{"formula": "Na2NiBr5", "sg": "I4mm", "xc": "r2SCAN meta-GGA", "remark": "doubtful: it relaxed to a cell whose proportions differ from the given one's by over 8%", "total magnetic moment per atom [μB per atom]": 0.1}
{"formula": "Y3Zn2Ga", "sg": "P4/mmm", "xc": "SevenNet-0 (machine-learned potential)", "volume [Å³/atom]": 23}
{"formula": "CuZnAs", "sg": "Cmcm", "xc": "optPBE-vdW", "volume [Å³/atom]": 17}
{"formula": "Ti2TaW5", "sg": "C2/m", "case": "ε_biax = +3% in the (001) plane", "xc": "PET-OMAD-S (machine-learned potential)", "lowest q = 0 optical phonon frequency ν_opt (minus sign if imaginary) [1/cm]": 111.7}
{"formula": "Li3Tl", "sg": "Fm-3m", "case": "ε_biax = +0.5% in the (111) plane", "xc": "SCAN", "electronic density of states near the Fermi level (within about 0.2 eV) [states/eV per atom]": 0.363, "average vF [10⁵ m/s]": 9.014, "E_strain [meV atom⁻¹]": 0.130, "average in-plane normal stress (+ tensile, − compressive) [GPa]": 0.332}
{"formula": "MgZnTe2", "sg": "Pmc21", "case": "ε_biax = -1.2% in the (100) plane", "xc": "DFT-LDA", "calculated bandgap [eV]": 1.4}
{"formula": "InGa2Al3Sb6", "sg": "P3m1", "case": "under 2 GPa", "xc": "GGA-PBEsol", "lowest q = 0 optical phonon frequency ν_opt (minus sign if imaginary) [1/cm]": 25.42}
{"formula": "NbMn4Mg", "sg": "F-43m", "xc": "MACE-MPA-0 (machine-learned potential)", "longitudinal wave speed cL in a polycrystal [km/s]": 5.652, "polycrystalline transverse sound velocity [km/s]": 2.883, "Debye temperature from elastic constants [K]": 405.9}
{"formula": "BeHgCdTe3", "sg": "Imm2", "xc": "r2SCAN meta-GGA", "E_form [eV atom⁻¹]": -0.4}
{"formula": "ScBiSbInO6", "sg": "R3", "xc": "DFT-LDA", "calculated Eg^dir [eV]": 3.130}
{"formula": "B2NAs", "sg": "I-42d", "xc": "r2SCAN meta-GGA", "volume [Å³/atom]": 9}
{"formula": "In2Se2BrI", "sg": "Cm", "case": "on the lattice of In2Te2BrI", "xc": "RS-DDH", "calculated Eg^dir [eV]": 3.104}
{"formula": "Ti2VCN2", "sg": "Imm2", "xc": "GGA-PBEsol", "longitudinal wave speed cL in a polycrystal [km/s]": 10.08, "polycrystalline transverse sound velocity [km/s]": 6.011, "Debye temperature from elastic constants [K]": 946.5}
{"formula": "In2GaAsSb2", "sg": "I-4m2", "xc": "PET-MAD-S 1.6 (machine-learned potential)", "lowest q = 0 optical phonon frequency ν_opt (minus sign if imaginary) [1/cm]": 50.13}
{"formula": "MgRh2Ga", "sg": "Fm-3m", "xc": "GGA-PBEsol", "volume [Å³/atom]": 14}
{"formula": "SrPbF6", "sg": "Fm-3m", "xc": "GGA-PBEsol", "bulk modulus B [GPa]": 47}